Calculated properties

- tetragonal Pt3Rh (P4/mmm, #123), (110) surface plane, 5.8 Å thick layer: LDA DOS within ~0.2 eV of EF 1.919 states/eV per atom
- theta-Ga2Cu, (001) surface plane, 17.3 Å thick layer: v2-sregTM DOS within ~0.2 eV of EF 0.380 states/eV per atom
- tetragonal CuNiTe (P4/nmm, #129), (001) surface plane, 11.5 Å thick layer: SCAN+rVV10 DOS within ~0.2 eV of EF 0.597 states/eV per atom
- cubic InPtSr (P2_13, #198), (001) surface plane, 3.5 Å thick layer: HISS DOS within ~0.2 eV of EF 0.812 states/eV per atom
- cubic SnSc3 (Pm-3m, #221), (111) surface plane, 10.3 Å thick layer: r2SCAN DOS within ~0.2 eV of EF 1.748 states/eV per atom
- Pt3Sb2 (Ibam), (010) surface, 11.0 Å film: PBEsol DOS within ~0.2 eV of EF 0.432 states/eV per atom
- hexagonal SnPdAg2 (P-6m2, #187): r2SCAN+SOC DOS within ~0.2 eV of EF 0.456 states/eV per atom, mean Fermi velocity ⟨vF⟩ 7.235 10⁵ m/s
- Co5Se8 (F-43m), (001) surface, 9.7 Å film: r2SCAN-L DOS within ~0.2 eV of EF 0.615 states/eV per atom